{"formula": "amorphous HfO2/monolayer WS2 stack", "case": "O atom (bonded to 3 Hf at 1.98 to 2.20 Å; 2.4 Å from the defect's centre; 2.6 Å into the amorphous HfO2 from the interface) at an O dangling bond (backed by three Hf) (charge -1; 1.6 Å into the amorphous HfO2 from the interface) in a stack", "xc": "HSE06 on HSE06+D3(BJ) geometries", "remark": "one small model of the interface", "IAO partial charge on O in the ground state [e]": -0.76}
{"formula": "SiO2 on Si(001) under 1.5% biaxial compression", "case": "O atom (bonded to 2 Si at 1.64 to 1.68 Å with an angle of 135°; 3.0 Å from the defect's centre; 0.4 Å into the Si from the interface) at a Si vacancy (charge -1; spin moment 1 μB; 2.1 Å into the Si from the interface) in a stack", "xc": "hybrid DFT (HSE06)", "remark": "one small model of the interface", "IAO partial charge on O in the ground state [e]": -0.89}
{"formula": "a-SiO2/a-InGaZnO4 stack (model 2)", "case": "O atom (bonded to 1 O at 1.19 Å; 2.4 Å from the defect's centre; 2.4 Å into the amorphous InGaZnO4 from the interface) at a Ga vacancy with added H (charge +2; spin moment 2 μB; 2.2 Å into the amorphous InGaZnO4 from the interface) in a stack", "xc": "hybrid DFT (HSE06)", "remark": "one small model of the interface; includes a wider rearrangement of the stack; atoms move off their sites", "IAO partial charge on O in the ground state [e]": 0.01}
{"formula": "monoclinic HfO2(001) on amorphous SiO2", "case": "O atom (bonded to 1 H at 0.98 Å and 2 Hf at 2.04 to 2.17 Å; bonded to the added H; 0.7 Å into the monoclinic HfO2 from the interface) at interstitial H (charge +1; 0.2 Å into the monoclinic HfO2 from the interface) in a stack", "xc": "hybrid DFT (HSE06)", "remark": "one small model of the interface", "IAO partial charge on O in the ground state [e]": -0.74}
{"formula": "SiO2 on polar-face GaN", "case": "O atom (bonded to 1 Si at 1.59 Å and 1 Ga at 1.79 Å with an angle of 121°; 3.0 Å from the defect's centre; 1.3 Å into the amorphous SiO2 from the interface at the N face (000-1) of GaN) at an N dangling bond (backed by three Ga) with O in place of the N (charge 0; 1.0 Å into the GaN from the interface at the N face (000-1) of GaN) in a stack", "xc": "hybrid DFT (HSE06)", "remark": "one small model of the interface", "IAO partial charge on O in the ground state [e]": -0.86}
{"formula": "non-crystalline ZrO2 layer over a non-crystalline Al2O3 underlayer", "case": "O atom (bonded to 1 Al at 1.77 Å and 3 Zr at 2.00 to 2.72 Å; 2.2 Å from the defect's centre; 0.3 Å into the amorphous ZrO2 from the interface) at an O vacancy (charge 0; 0.5 Å into the amorphous Al2O3 from the interface) in a stack", "xc": "hybrid DFT (HSE06)", "remark": "one small model of the interface", "IAO partial charge on O in the ground state [e]": -0.82}
{"formula": "non-crystalline Al2O3 layer over a non-crystalline InGaZn4O7 underlayer", "case": "O atom (bonded to 3 Al at 1.80 to 1.83 Å; 4.6 Å from the defect's centre; 0.2 Å into the amorphous Al2O3 from the interface) at an O vacancy (charge 0; 2.2 Å into the amorphous InGaZn4O7 from the interface) in a stack", "xc": "hybrid DFT (HSE06)", "remark": "one small model of the interface", "IAO partial charge on O in the ground state [e]": -0.91}